Simulation summary

Crystal	Symmetry	System	Theory	Result
Ti₂ZrCN₂ (112̄0) surface	#156	6.2 Å slab	PBEsol	mean distance to the nearest neighbour 2.018 Å; distance between the film's outermost nuclei 4.740 Å; shortest distance between two atoms 1.956 Å
BeSnAs₂ (112̄0) surface	#160	5.9 Å slab	LDA	mean distance to the nearest neighbour 2.318 Å; distance between the film's outermost nuclei 4.535 Å; shortest distance between two atoms 2.190 Å
α-quartz SiO₂ (0001) surface	-	5.4 Å slab	PBEsol	mean distance to the nearest neighbour 1.586 Å; distance between the film's outermost nuclei 4.516 Å; shortest distance between two atoms 1.530 Å
WSTe	#8	sheet, 1-layer	PBE+D3(BJ)	mean distance to the nearest neighbour 2.507 Å; height between the outermost atoms 3.868 Å; lattice constant a 3.336 Å; lattice constant b 17.16 Å
InGa2AsSb2	P3m1	(11-20) surface, 8.8 Å film	PBE	mean distance to the nearest neighbour 2.616 Å; distance between the film's outermost nuclei 7.740 Å; shortest distance between two atoms 2.461 Å
Al₂CS (112̄0) surface	#160	6.8 Å slab	PBEsol	mean distance to the nearest neighbour 1.943 Å; distance between the film's outermost nuclei 5.766 Å; shortest distance between two atoms 1.702 Å
In₂GaP₃ (1 0 0) surface	#119	8.1 Å slab	PBEsol	mean distance to the nearest neighbour 2.436 Å; distance between the film's outermost nuclei 6.630 Å; shortest distance between two atoms 2.331 Å
NiHg₂CdPb₂ (112̄0) surface	#166	7.0 Å slab	PBEsol	mean distance to the nearest neighbour 2.677 Å; distance between the film's outermost nuclei 5.387 Å; shortest distance between two atoms 2.577 Å
SnGe (1 0 0) surface	#69	11.0 Å slab	PBE	mean distance to the nearest neighbour 2.727 Å; distance between the film's outermost nuclei 8.398 Å; shortest distance between two atoms 2.573 Å
LiZn	Pm-3m	(110) surface, 8.6 Å film	PBEsol	mean distance to the nearest neighbour 2.612 Å; distance between the film's outermost nuclei 7.663 Å; shortest distance between two atoms 2.556 Å
ScCd3	-	(0001) film, about 10 Å thick, with Mg for the outermost Cd	PBEsol	mean distance to the nearest neighbour 2.990 Å; height between the outermost atoms 7.520 Å; distance from a replaced site to the nearest atom of the rest of the film 3.090 Å
SnGe₂SeTe₂ (0 1 0) surface	#8	6.3 Å slab	PBE	mean distance to the nearest neighbour 2.668 Å; distance between the film's outermost nuclei 4.357 Å; shortest distance between two atoms 2.558 Å
Hf₂ZrS₄Se₂	#12	sheet, 1-layer	r²SCAN+D3(BJ)	mean distance to the nearest neighbour 2.567 Å; height between the outermost atoms 3.168 Å; lattice constant a 3.687 Å; lattice constant b 19.13 Å
rock-salt CsCl	Fm-3m	(110) surface, 22.5 Å film	PBE	mean distance to the nearest neighbour 3.471 Å; distance between the film's outermost nuclei 19.81 Å; shortest distance between two atoms 3.406 Å
LaScSi (1 0 0) surface	#139	8.7 Å slab	PBE	mean distance to the nearest neighbour 2.890 Å; distance between the film's outermost nuclei 7.218 Å; shortest distance between two atoms 2.741 Å
NaMnP	P4/nmm	(100) surface, 9.4 Å film	PBE	mean distance to the nearest neighbour 2.496 Å; distance between the film's outermost nuclei 7.853 Å; shortest distance between two atoms 2.252 Å
C	#166	sheet, number of layers: 4	rev-vdW-DF2	mean distance to the nearest neighbour 1.423 Å; height between the outermost atoms 10.44 Å; mean spacing of the layers 3.481 Å
Al2NP	P3m1	(11-20) surface, 5.2 Å film	PBE	mean distance to the nearest neighbour 1.973 Å; distance between the film's outermost nuclei 4.351 Å; shortest distance between two atoms 1.814 Å
NiCu₂ (1 1 1) surface	#225	9.3 Å slab	PBEsol	mean distance to the nearest neighbour 2.306 Å; distance between the film's outermost nuclei 7.288 Å; shortest distance between two atoms 2.252 Å
ScAlO₃ (1 0 0) surface	#12	12.3 Å slab	PBEsol	mean distance to the nearest neighbour 1.829 Å; distance between the film's outermost nuclei 10.20 Å; shortest distance between two atoms 1.755 Å
Al3As2Sb	Imm2	(100) surface, 6.2 Å film	PBEsol	mean distance to the nearest neighbour 2.485 Å; distance between the film's outermost nuclei 4.810 Å; shortest distance between two atoms 2.434 Å
TeSe (1 0 0) surface	#5	5.6 Å slab	PBEsol	mean distance to the nearest neighbour 2.766 Å; distance between the film's outermost nuclei 3.345 Å; shortest distance between two atoms 2.676 Å
TaVN (1 0 0) surface	#129	7.6 Å slab	PBEsol	mean distance to the nearest neighbour 2.039 Å; distance between the film's outermost nuclei 6.174 Å; shortest distance between two atoms 1.918 Å
ScCu3In2O6	C2/m	(010) surface, 4.9 Å film	PBEsol	mean distance to the nearest neighbour 1.868 Å; distance between the film's outermost nuclei 3.111 Å; shortest distance between two atoms 1.778 Å
NiFe	-	(001) film, about 9 Å thick ({110} on the underlying cubic axes), with Ru for the outermost Fe	PBE	mean distance to the nearest neighbour 2.459 Å; height between the outermost atoms 7.415 Å; distance from a replaced site to the nearest atom of the rest of the film 2.459 Å
TaZrCu (1 0 0) surface	#107	8.6 Å slab	PBEsol	mean distance to the nearest neighbour 2.701 Å; distance between the film's outermost nuclei 7.284 Å; shortest distance between two atoms 2.601 Å
GaAl₄Sb₅ (1 0 0) surface	#44	8.7 Å slab	r2SCAN	mean distance to the nearest neighbour 2.656 Å; distance between the film's outermost nuclei 7.128 Å; shortest distance between two atoms 2.632 Å
HfSnSe₄	#12	sheet, number of layers: 2	PBE+D3(BJ)	mean distance to the nearest neighbour 2.686 Å; height between the outermost atoms 9.371 Å; mean spacing of the layers 6.166 Å
BaLiTeF (1 0 0) surface	#129	8.9 Å slab	PBEsol	mean distance to the nearest neighbour 2.607 Å; distance between the film's outermost nuclei 6.675 Å; shortest distance between two atoms 2.469 Å
LaNi₂Ge₂ (1 0 0) surface	#139	8.3 Å slab	PBEsol	mean distance to the nearest neighbour 2.447 Å; distance between the film's outermost nuclei 6.598 Å; shortest distance between two atoms 2.314 Å
Co₂AlSi₂ (0001) surface	#164	18.5 Å slab	PBE	mean distance to the nearest neighbour 2.307 Å; distance between the film's outermost nuclei 16.96 Å; shortest distance between two atoms 2.247 Å
Hf₂Si (1 0 1) surface	#140	6.0 Å slab	LDA	mean distance to the nearest neighbour 2.658 Å; distance between the film's outermost nuclei 4.441 Å; shortest distance between two atoms 2.597 Å